Task: estimate the LC-ωPBE-D3(BJ)/SMD//B3LYP-D4 result for the aqueous InF2(H2O)-NHIn(OH)2(H2O) + HF + H3O⁺ reaction (In–N cleavage, InN cluster model) (3 extra explicit H2O, [preassociated etchant] = 1 M, via initial coordination of the entering group to the metal) (remark: this method missed its lab check; includes the metal's uptake of water; the metal may hold too few waters; forms with a further bridge, which can be much lower, were left out).
Answer: Gibbs free energy of the reactant complex relative to the separated reactants at 25 °C -108.2 kJ/mol, ΔG‡(TS1) vs. separated reactants (In–F formation, 25 °C) -84.1 kJ/mol, intermediate free energy referenced to the free reactants (bond not yet broken, entering group other than water bonded to the metal, 25 °C) -120.9 kJ/mol, free energy at 25 °C of the transition state TS2 for In–N cleavage with 2-fold H transfer relative to the reactants at infinite separation -36.9 kJ/mol and G(product complex) − G(separated reactants) at 25 °C -139.8 kJ/mol